First-principles data

[HSE06 on r²SCAN geometries] low-density a-InGaZnO4 model with ρ = 5.24 g·cm⁻³, Ga atom (bonded to 4 O; 3.73 Å from the defect) at an O vacancy (charge 0; the missing O was bonded to 2 Ga and 2 Zn; nearest metals Ga at 1.5 Å, Ga at 1.6 Å, Zn at 2.5 Å, Zn at 3.3 Å and Zn at 3.6 Å) (remark: such values missed their lab check; a learned potential made the glass): ⁷¹Ga QCC (C_Q) = -11.9 MHz